Calculated properties

Compound & Theory & Remark & Grain boundary energy [J/m²] \\
\hline
Σ9(111)/(-1-15)[1-10] asymmetric tilt grain boundary of fcc rhodium & GGA-PBEsol & the same calculation in r2SCAN missed its lab check & 1.372 \\